{"formula": "La2Ni5P5", "sg": "I4/mmm", "xc": "r2SCAN", "net magnetic moment μ [μ_B/atom]": 0.00}
{"formula": "Y4Ga2O9", "sg": "C2/m", "xc": "HSE06", "net magnetic moment μ [μ_B/atom]": 0.00}